Calculated properties

Within HSE06 hybrid DFT, LuScC3N6 (R3, rhombohedral) is found to have a formation energy from the elements of -0.81 eV atom⁻¹. Within BEEF-vdW, MoCr4 (I4/m) (remark: doubtful: it includes the strain energy of another functional's geometry) is found to have a formation energy from the elements of 0.08 eV atom⁻¹. Within PET-OMat-S (machine-learned potential), Ir4Ru5 (I4/mmm, tetragonal) is found to have a formation energy from the elements of -0.01 eV atom⁻¹. Zr2ScIr6Co3 (C2/m, monoclinic) was studied in DFT-LDA (remark: doubtful: it includes the strain energy of another functional's geometry), where its formation energy from the elements equals -0.48 eV atom⁻¹.